Calculated properties

* monoclinic P21/c Hf0.5Zr0.5O2 (001) sandwiched between O-terminated IrO2(100) electrodes under short-circuit conditions, 8 cation planes thick, ordered alloy, clamped to the polar phase's lattice, twofold axis a along the polar phase's long axis, rutile IrO2 strained to fit the film, abrupt single-domain model: r2SCAN+rVV10 (remark: not checked against measurements) zero-field surface-normal polarization of the local structure at mid-thickness (cubic fluorite taken as P = 0) 1.4 μC/cm2, electric displacement D at the film center 2.0 μC/cm2, out-of-plane strain at the film center relative to bulk with the same in-plane lattice parameters 0.4 %
* short-circuited Ru(0001)/HfO2(111)/Ru(0001) capacitor with a polar Pca2_1 film, 6 cation planes thick, hcp Ru strained to fit the film, abrupt single-domain model, polarization counted from cubic fluorite, with 1/2 F added for each outermost cation at its top interface, polarized toward the top interface: r2SCAN+rVV10 (remark: not checked against measurements) zero-field surface-normal polarization of the local structure at mid-thickness (cubic fluorite taken as P = 0) 35.2 μC/cm2, electric displacement D at the film center 35.4 μC/cm2, out-of-plane strain at the film center relative to bulk with the same in-plane lattice parameters -0.1 %, average out-of-plane polar displacement of cations relative to anions in the bulk 0.17 Å
* a shorted capacitor of polar (Pca21) HfO2 (001) between W(110) electrodes, 8 cation planes thick, bcc W strained to fit the film, abrupt single-domain model, polarization counted from cubic fluorite, with 1/2 N added for each outermost cation at its top interface, polarized away from the top interface: r2SCAN+rVV10 (remark: not checked against measurements) zero-field surface-normal polarization of the local structure at mid-thickness (cubic fluorite taken as P = 0) 57.6 μC/cm2, electric displacement D at the film center 58.6 μC/cm2, out-of-plane strain at the film center relative to bulk with the same in-plane lattice parameters -0.2 %, average out-of-plane polar displacement of cations relative to anions in the bulk 0.29 Å
* a shorted capacitor of polar (Pca21) Hf0.5Zr0.5O2 (111) between Ir(111) electrodes, 6 cation planes thick, ordered alloy, fcc Ir strained to fit the film, abrupt single-domain model, polarization counted from cubic fluorite, with 1/2 O removed and 1/2 N added for each outermost cation at its top interface, polarized away from the top interface: r2SCAN+rVV10 (remark: not checked against measurements) zero-field surface-normal polarization of the local structure at mid-thickness (cubic fluorite taken as P = 0) 34.0 μC/cm2, electric displacement D at the film center 34.9 μC/cm2, out-of-plane strain at the film center relative to bulk with the same in-plane lattice parameters 0.0 %, average out-of-plane polar displacement of cations relative to anions in the bulk 0.17 Å
* a shorted capacitor of wurtzite ZnO (0001) between NiAl(110) electrodes, 8 cation planes thick, CsCl-type NiAl strained to fit the film, abrupt single-domain model: r2SCAN+rVV10 (remark: not checked against measurements; carriers spilled into the film in r2SCAN+rVV10, so barriers and fields reflect a pinned band edge, not the interface) out-of-plane zero-field polarization of the structure at the film center, relative to the layered hexagonal phase 88.1 μC/cm2, electric displacement D at the film center 90.8 μC/cm2
* shorted parallel-plate capacitor made of (0001)-oriented WZ Zn0.67Mg0.33O and (111)-oriented, carbon-terminated TiC electrodes, 8 cation layers thick, ordered alloy with zigzag minority-cation chains, rock-salt TiC strained to match the film, single domain: r2SCAN+rVV10 (remark: not checked against measurements; the electrode is strained by up to 6.1%; an electrode reconstructed; an interface reacted) out-of-plane zero-field polarization of the structure at the film center, relative to the layered hexagonal phase 78.6 μC/cm2, electric displacement D at the film center 76.3 μC/cm2, out-of-plane strain at the film center relative to bulk with the same in-plane lattice parameters -0.5 %
* monoclinic P21/c ZrO2 (001) sandwiched between Ta-terminated TaN(111) electrodes under short-circuit conditions, 8 cation planes thick, clamped to the polar phase's lattice, twofold axis a along the polar phase's long axis, rock-salt TaN strained to fit the film, abrupt single-domain model: r2SCAN+rVV10 (remark: not checked against measurements) zero-field surface-normal polarization of the local structure at mid-thickness (cubic fluorite taken as P = 0) 0.0 μC/cm2, electric displacement D at the film center 0.0 μC/cm2, out-of-plane strain at the film center relative to bulk with the same in-plane lattice parameters 0.2 %
* a shorted capacitor of wurtzite ZnO (0001) between Re(0001) electrodes, 8 cation planes thick, hcp Re strained to fit the film, single domain: r2SCAN+rVV10 (remark: not checked against measurements; an interface reacted; a band edge is near the Fermi level in r2SCAN+rVV10, so carriers may spill into the film) out-of-plane zero-field polarization of the structure at the film center, relative to the layered hexagonal phase 87.4 μC/cm2, electric displacement D at the film center 89.4 μC/cm2
* tetragonal P4mm PbZr0.5Ti0.5O3(001) ferroelectric capacitor with Ir(001) electrodes under short-circuit boundary conditions, 17 cation planes thick, ending in PbO, ordered alloy, fcc Ir strained to fit the film, abrupt single-domain model: r2SCAN+rVV10 (remark: not checked against measurements) out-of-plane zero-field polarization of the structure at the film center 85.9 μC/cm2, electric displacement D at the film center 86.1 μC/cm2, out-of-plane strain at the film center relative to bulk with the same in-plane lattice parameters 0.3 %, average out-of-plane polar displacement of cations relative to anions in the bulk 0.42 Å
* shorted parallel-plate capacitor made of (0001)-oriented WZ Al0.67Sc0.33N and (111)-oriented, titanium-terminated TiN electrodes, 8 cation planes thick, ordered alloy with zigzag chains of the minority cation, rock-salt TiN strained to the film, abrupt single-domain model, Ta replacing the metal in the electrode's first plane at the top interface, P pointing away from the top interface: r2SCAN+rVV10 (remark: not checked against measurements; the electrode is strained by up to 5.6%; an electrode reconstructed) out-of-plane zero-field polarization of the structure at the film center, relative to the layered hexagonal phase 112.2 μC/cm2, electric displacement D at the film center 115.1 μC/cm2, out-of-plane strain at the film center relative to bulk with the same in-plane lattice parameters 0.8 %
* polar Pca2_1 HfO2(001) slab between the Ti faces of two TiN(111) electrodes shorted together, 8 cation planes thick, rock-salt TiN strained to fit the film, abrupt single-domain model, polarization counted from cubic fluorite, with 1/2 O added for each outermost cation at its top interface, polarized away from the top interface: r2SCAN+rVV10 (remark: not checked against measurements) zero-field surface-normal polarization of the local structure at mid-thickness (cubic fluorite taken as P = 0) 56.8 μC/cm2, electric displacement D at the film center 57.7 μC/cm2, out-of-plane strain at the film center relative to bulk with the same in-plane lattice parameters -0.2 %, average out-of-plane polar displacement of cations relative to anions in the bulk 0.29 Å